Computed values

SCAN+rVV10 gives ScAuAg intermetallic (space group P4/mmm, #123) an electronic DOS in a window of about ±0.2 eV centered on the Fermi energy of 0.327 states/eV per atom.
mBEEF gives a two-dimensional structure of AgBrCl (space group Cm, #8) (2 layers) an electronic DOS in a window of about ±0.2 eV centered on the Fermi energy of 0.738 states/eV per atom.
GGA-PBEsol predicts that a (110) slab of Au3Ag2Sn2 intermetallic (space group C2/m, #12) (7.6 Å film) (remark: doubtful: the cells may differ in a second way, such as a distortion that only some of them made, so their differences needn't come from the stated change) has an electronic DOS in a window of about ±0.2 eV centered on the Fermi energy of 0.315 states/eV per atom.
r2SCAN meta-GGA gives a (001) slab of MgAuAg3 intermetallic (space group Cmcm, #63) (8.1 Å film) an electronic DOS in a window of about ±0.2 eV centered on the Fermi energy of 0.335 states/eV per atom.